Calculations on K3CdH5 (I4/mcm) with HSE06 hybrid DFT yield a theoretical band gap of 4.60 eV.
Calculations on PbSiC (P-3m1) with HSE12s (remark: without LO-TO splitting) yield a top optical phonon of 1460 cm⁻¹.
With PET-OMAD-S (machine-learned potential), we obtain for Ti5Al2 (C2/m) (at a pressure of 3 GPa) (remark: without LO-TO splitting) a top optical phonon of 331 cm⁻¹.
With TASK, we obtain for In5PAs3Sb (R3m) a theoretical band gap of 0.00 eV.
Calculations on MgZn2S3 (R3m) with HSE06 hybrid DFT yield a theoretical band gap of 3.61 eV.
Calculations on Cd4S3Te (Cm) with Stillinger-Weber (force field) yield a lowest optical phonon at the zone centre (negative if imaginary) of 74.40 cm⁻¹.
With SevenNet-l3i5 (machine-learned potential), we obtain for MgCd2S2Te (P3m1) ((0001) plane strained biaxially by +1.5%) a volume of 28.8 Å³ per atom.
Calculations on Ga2TeS (R3m) (at 1 GPa) with r2SCAN+rVV10 yield a volume of 25.1 Å³ per atom.
Calculations on AgCd2InS4 (I-42m) with r2SCAN+D3(BJ)-ATM yield a lowest optical phonon at the zone centre (negative if imaginary) of 40.38 cm⁻¹.
With r2SCAN+D3(BJ), we obtain for CaSc2ZrO6 (R3) (at a pressure of 2.5 GPa) a lowest optical phonon at the zone centre (negative if imaginary) of 183.4 cm⁻¹, a mean electronic relative permittivity of 4.187, a long-wavelength refractive index (mean over directions) of 2.046 and a birefringence (extraordinary less ordinary index) of -0.070.
With PBEsol+U, we obtain for NaCu2PSe3S (Cm) a mean electron mass of 0.19 electron masses.
With BEEF-vdW, we obtain for Al5N2P3 (Imm2) (in the unit cell of Al5N2As3) a theoretical smallest direct gap of 0.257 eV.
With DFT (PBEsol), we obtain for SrInSiH (P3m1) a mean electron mass of 0.26 electron masses.
Calculations on AgCuSb (F-43m) with optB88-vdW yield a theoretical band gap of 0.00 eV.
Calculations on CdHg3ZnSe5 (Imm2) (at a pressure of 4 GPa) with HSE06 hybrid DFT yield a theoretical smallest direct gap of 0.682 eV.
Calculations on K5LiO2Po (P4/mmm) with DFT (PBEsol) yield an elastic Debye temperature of 183.9 K.
Calculations on NaRhS2 (P-3m1) with r2SCAN meta-GGA yield a lowest optical phonon at the zone centre (negative if imaginary) of 131.3 cm⁻¹, a mean electronic relative permittivity of 9.580 and a long-wavelength refractive index (mean over directions) of 3.095.
Calculations on Al4PAs2Sb (P-42m) with r2SCAN meta-GGA yield a hole mass (harmonic mean over directions) of 0.265 m_e, a shear modulus (Hill average) of 42.70 GPa, a Young's modulus (Hill average) of 107.2 GPa, an elastic constant C11 of 112.3 GPa and an elastic constant C12 of 53.26 GPa.
Calculations on In4AlBi3Sb2 (C2) with SevenNet-0 (machine-learned potential) yield a transverse speed of sound in a polycrystal of 1.303 km/s and an elastic Debye temperature of 130.5 K.
Calculations on TiNb2Mo3 (Cmm2) with DFT (PBEsol) yield a density of states within about 0.2 eV of the Fermi level of 0.988 states/eV per atom, a shear modulus (Hill average) of 73.87 GPa, a Young's modulus (Hill average) of 198.1 GPa, a Poisson's ratio (Hill average) of 0.341, a longitudinal speed of sound in a polycrystal of 5.843 km/s and a transverse speed of sound in a polycrystal of 2.871 km/s.
Calculations on Ti3Nb3C4Si2 (P3m1) with vdW-DF-cx (remark: doubtful: it includes the strain energy of another functional's geometry) yield an energy of formation of -0.84 eV per atom.
With optB86b-vdW, we obtain for Y2NiCuC (P4/mmm) an energy of formation of -0.36 eV per atom.
Calculations on AgSnSb (Ima2) with r2SCAN meta-GGA (remark: doubtful: the k-mesh, or the interpolation on it, may be too coarse) yield a density of states within about 0.4 eV of the Fermi level of 0.431 states/eV per atom and a highest zone-centre vibration of the computed cell of 141.9 cm⁻¹.
With DFT (PBEsol), we obtain for TaTi3Mo4 (Pmmm) a lowest optical phonon at the zone centre (negative if imaginary) of 77.55 cm⁻¹.